CsCrBrCl2 (Cc); r2SCAN+rVV10; magnetic moment 0.00 μB per atom
ZrFe4Si2 (P42/mnm), without spin polarization; r2SCAN; formation enthalpy -0.17 eV per atom